Computed values

monoclinic FeNbTe3 [P2_1/m] (AFM stacking of FM (010) layers) was studied in PBE+D3(BJ), where its density equals 7.357 g/cm³ and its mean distance to the nearest neighbour equals 2.638 Å.
tetragonal Cd2Pd [I4/mmm] was studied in rev-vdW-DF2, where its calculated band gap equals 0.0 eV.
HfZr3CN3 [Amm2] was studied in r2SCAN meta-GGA, where its energy of formation equals -1.8 eV/atom.
Within DFT (PBEsol), orthorhombic MgInAlO4 [Imma] (uniaxial strain ε = +2% along [001]) is found to have a lattice constant a of 5.887 Å, a lattice constant b of 6.079 Å, a lattice constant c of 8.787 Å, a density of 4.860 g/cm³, a mean distance to the nearest neighbour of 1.984 Å and a shortest distance from Al to its first shell of neighbours of 1.938 Å.
Within DFT (PBE), rhombohedral LaSc2FeO6 [R32] is found to have a net moment of 0.5 μB/atom.
Within rigid-ion Morse (force field), orthorhombic MgZn2O3 [Cmc2_1] (ordered Cmc21 structure with 44% unlike-atom pairs) is found to have an energy relative to the Cmc21 order with 33% unlike pairs of -0.113 meV/atom.
rhombohedral Zr5Al2C3 [R-3m] (uniaxial strain ε = -2.4% along [0001]) was studied in SCAN, where its calculated band gap equals 0.0 eV.
monoclinic MoV3O8 [Cm] (at p = 3 GPa) was studied in r2SCAN meta-GGA, where its density of states within about 0.4 eV of the Fermi level equals 0.365 states/eV per atom.